Calculated properties

| crystal | space group | system | functional | remark | surface energy per unit area [J/m^2] |
|---|---|---|---|---|---|
| Cu2InS3 | Fdd2 | (132) surface | r2SCAN meta-GGA | - | 0.56 |
| Ca2Zn5Si(113) surface | Amm2, orthorhombic | - | r2SCAN meta-GGA | - | 0.92 |
| InAl2P3(101) surface | Cc, monoclinic | - | r2SCAN meta-GGA | - | 0.93 |
| Lu3Pt4(11-20) surface | R-3, rhombohedral | - | r²SCAN+rVV10 | - | 1.69 |
| chalcopyrite BeSiAs2 | I-42d | (102) surface | r²SCAN+rVV10 | - | 1.20 |
| Fe3AlGe(10-11) surface | R-3m, rhombohedral | - | r2SCAN meta-GGA | - | 1.80 |
| β-AgVO3(100) surface | Cm, monoclinic | - | r2SCAN meta-GGA | - | 0.38 |
| Sc4GaTe3(121) surface | P2/c, monoclinic | - | r2SCAN meta-GGA | - | 0.56 |
| Y5Al3C4(100) surface | P4/mbm, tetragonal | - | r2SCAN meta-GGA | - | 1.58 |
| Ag3SbS4(110) surface | I-42m, tetragonal | - | r2SCAN meta-GGA | - | 0.32 |
| Pd16B3(001) surface | C2/c, monoclinic | - | r2SCAN meta-GGA | - | 1.63 |
| Rb3Pt4Tl4(310) surface | I-43m, cubic | - | RPBE | - | 0.23 |
| HfTi3N2(102) surface | Amm2, orthorhombic | - | r2SCAN meta-GGA | - | 2.38 |
| Fe7Co2(11-20) surface | P-3m1, trigonal | - | r2SCAN meta-GGA | - | 2.60 |
| Cr3Si-type Nb3Os(210) surface | - | - | r2SCAN meta-GGA | - | 2.84 |
| W2C | Pbcn | (102) surface | DFT (PBEsol) | - | 3.00 |
| BaMg2Au3(120) surface | Cmcm, orthorhombic | - | r2SCAN meta-GGA | - | 0.71 |
| SrAu2O4(110) surface | I41/a, tetragonal | - | r2SCAN meta-GGA | - | 1.43 |
| SrCaYBiO6(112) surface | P-1, triclinic | - | r2SCAN meta-GGA | - | 1.24 |
| ZrTi3N4(010) surface | Cmmm, orthorhombic | - | r²SCAN+rVV10 | - | 1.79 |
| Na2BSO4F3 | P-1 | (100) surface | r²SCAN+rVV10 | - | 0.30 |
| BaAuZn2Ge(110) surface | I4mm, tetragonal | - | r2SCAN meta-GGA | - | 0.75 |
| NbMo2O8(001) surface | C2/m, monoclinic | - | r²SCAN+rVV10 | - | 0.27 |
| Ti2TcOs | Fm-3m | (111) surface | r²SCAN+rVV10 | - | 3.43 |
| MnGa2(121) surface | P-1, triclinic | - | r2SCAN meta-GGA | - | 0.90 |
| Pt3SnBi5(0001) surface | P31m, trigonal | - | r2SCAN meta-GGA | - | 0.24 |
| La2W3O12(110) surface | C2/c, monoclinic | - | r2SCAN meta-GGA | perhaps lowered by a distortion | 0.55 |
| Pb2HgO2(SO4) | P-1, triclinic | (001)-oriented surface | r2SCAN meta-GGA | - | 0.22 |
| Ti2TaPt5(101) surface | Ibam, orthorhombic | - | r2SCAN meta-GGA | - | 2.09 |
| LaBi3Te6 | P21/m | (001) surface | r²SCAN+rVV10 | - | 0.37 |
| Sc2Ge2O7(10-2) surface | P21/c, monoclinic | - | r2SCAN meta-GGA | - | 0.95 |
| Na2Zn2S3 | P21/c | (11-3) surface | r²SCAN+rVV10 | - | 0.49 |